| crystal | case | method | remark | result |
|---|---|---|---|---|
| a-Si3N4 with 4.3 NH2/nm² and 4.3 NH/nm² | reaction nPrCOOH → C4H7O2* + H* (by O-H scission, opening one of the surface's Si-N bonds; nPrCOOH = butanoic acid), surface cell area 1.16 nm², p = 10 Pa | transition-state theory on ωB97M-V//r2SCAN+rVV10 | r2SCAN+rVV10 missed its lab check on sticking probabilities; its edge-sharing tetrahedra may be unusually reactive; one patch of a glass that a learned potential made; the product can fall back, so it assumes a further step that takes 1 s; the slab has a lower form; with estimated vibrations | log10 of the net rate per site in s⁻¹ at 150 °C, ignoring competing reactions -0.4; log10 of the net rate per site in s⁻¹ at 250 °C, ignoring competing reactions -3.0; log10 of the net rate per site in s⁻¹ at 350 °C, ignoring competing reactions -4.8; log10 of the net rate per site in s⁻¹ at 450 °C, ignoring competing reactions -6.1 |
| pristine W(110) | reaction [S]* + HfCl4 → Cl* + [S]HfCl3* at a full inhibitor layer of benzenethiol (bound by PhSH → C6H5* + S* + ½ H2; 2.0 per nm²), surface cell area 1.48 nm², p = 10 Pa | transition-state theory on optB88-vdW//r2SCAN+rVV10 | not checked against measurements; the product can fall back, so it assumes a further step that takes 1 s; with estimated vibrations | log10 of the net rate per site in s⁻¹ at 150 °C, ignoring competing reactions -3.0; log10 of the net rate per site in s⁻¹ at 250 °C, ignoring competing reactions -4.9; log10 of the net rate per site in s⁻¹ at 350 °C, ignoring competing reactions -6.3 |